LAK + Boltzmann transport run on hcp Ru(10-11) with a flat, clean surface, cut with its top layer 0.34 Å above the next, primitive surface cell (remark: the same calculation in r2SCAN missed its lab check) finished: diffuseness 1 - p of electron scattering (share of drift momentum lost, 0 if specular) = 0.521, added resistivity times thickness per surface of a thick film (averaged over current directions) = 4.68 μΩ cm nm, added resistivity times thickness per surface of a thick film (current along [1-210]) = 4.00 μΩ cm nm, added resistivity times thickness per surface of a thick film (current along [10-1-2]) = 5.36 μΩ cm nm, diffuseness 1 - p of electron scattering (share of drift momentum lost, 0 if specular) (before relaxation) = 0.525, added resistivity times thickness per surface of a thick film (if it were fully diffuse) = 8.99 μΩ cm nm
PBEsol + spin-orbit coupling + Boltzmann transport run on fcc-Ir(111) + 1 C adatom/cell, surface area per cell: 102 Å² (remark: the same calculation in r2SCAN missed its lab check) finished: diffuseness 1 - p of electron scattering (share of drift momentum lost, 0 if specular) = 0.675, added resistivity times thickness per surface of a thick film = 4.21 μΩ cm nm, diffuse-scattering cross-section per defect = 18.4 Å², rise in resistivity times thickness over the clean surface's, scaled to one defect per nm² = 1.15 μΩ cm nm
PBEsol + Boltzmann transport run on C54 TiSi2(001) with 15.9 O atoms per nm², deposited at random and annealed, mean of 2 samples, 157 Å² surface cell, with a the shortest axis and c the longest (remark: the same calculation in r2SCAN missed its lab check on pure metals; the bare face reconstructs in this cell) finished: diffuseness 1 - p of electron scattering (share of drift momentum lost, 0 if specular) = 0.713, added resistivity times thickness per surface of a thick film (averaged over current directions) = 11.75 μΩ cm nm, added resistivity times thickness per surface of a thick film (current along [100]) = 13.30 μΩ cm nm, added resistivity times thickness per surface of a thick film (current along [010]) = 10.20 μΩ cm nm
PBEsol + Boltzmann transport run on CsCl-type RhAl(110) with an ordered adlayer of one H atom per primitive surface cell, primitive surface unit cell (remark: the same calculation in r2SCAN missed its lab check on pure metals; the layer's order was imposed; the layer has no moiré or disorder to scatter from) finished: diffuseness 1 - p of electron scattering (share of drift momentum lost, 0 if specular) = 0.108, added resistivity times thickness per surface of a thick film (averaged over current directions) = 2.98 μΩ cm nm, added resistivity times thickness per surface of a thick film (current along [001]) = 1.74 μΩ cm nm, added resistivity times thickness per surface of a thick film (current along [1-10]) = 4.20 μΩ cm nm
PBEsol + spin-orbit coupling + Boltzmann transport run on fcc Ir(111) under a thin melt-quenched Ru layer, layer of 31 atoms per nm², mean of 2 samples, 102 Å² surface cell (remark: the same calculation in r2SCAN missed its lab check; a learned potential made the layer; so thin a layer can crystallize, which makes the result depend on the cell) finished: diffuseness 1 - p of electron scattering (share of drift momentum lost, 0 if specular) = 0.481, added resistivity times thickness per surface of a thick film = 3.00 μΩ cm nm
LAK + Boltzmann transport run on Al-terminated CsCl-type NiAl(100) with one surface Al vacancy per cell, surface area per cell: 131 Å² (remark: the same calculation in r2SCAN missed its lab check on pure metals) finished: diffuseness 1 - p of electron scattering (share of drift momentum lost, 0 if specular) = 0.281, added resistivity times thickness per surface of a thick film = 3.17 μΩ cm nm, diffuse-scattering cross-section per defect = 34.0 Å², rise in resistivity times thickness over the clean surface's, scaled to one defect per nm² = 3.84 μΩ cm nm
PBEsol + Boltzmann transport run on (010) face of MnP-type RhSi with an isolated F adatom in each surface cell, surface area per cell: 142 Å² (remark: the same calculation in r2SCAN missed its lab check on pure metals) finished: diffuseness 1 - p of electron scattering (share of drift momentum lost, 0 if specular) = 0.751, added resistivity times thickness per surface of a thick film (averaged over current directions) = 143.90 μΩ cm nm, added resistivity times thickness per surface of a thick film (current along [100]) = 238.25 μΩ cm nm, added resistivity times thickness per surface of a thick film (current along [001]) = 49.56 μΩ cm nm, diffuse-scattering cross-section per defect = 2.5 Å², rise in resistivity times thickness over the clean surface's, scaled to one defect per nm² = 4.86 μΩ cm nm
LAK + Boltzmann transport run on pristine Si-terminated (001) surface of C11b MoSi2, terminated with the top layer 1.33 Å above the next ((Si)) layer, (1×1) surface cell (remark: the same calculation in r2SCAN missed its lab check on pure metals) finished: diffuseness 1 - p of electron scattering (share of drift momentum lost, 0 if specular) = 0.002, added resistivity times thickness per surface of a thick film = 0.15 μΩ cm nm, diffuseness 1 - p of electron scattering (share of drift momentum lost, 0 if specular) (before relaxation) = 0.002, added resistivity times thickness per surface of a thick film (if it were fully diffuse) = 67.60 μΩ cm nm